Simulation summary

r2SCAN run on AgZnGaS3 (space group Cm), (010) surface, ending in AgZnGaS3 over AgZnGaS3 finished: perpendicular relaxation of the outermost gallium atoms away from the slab's central plane = -0.47 angstrom, perpendicular relaxation of the outermost zinc atoms away from the slab's central plane = -0.48 angstrom, perpendicular relaxation of the outermost silver atoms away from the slab's central plane = -0.48 angstrom
r²SCAN with HSE06 band edges run on Cu2MgSiSe3S (space group Cm), Mg vacancy finished: unpaired electron number in the q = 0 state = 0.00, unpaired electron number in the q = -1 state = 1, unpaired electron number in the q = -2 state = 0.00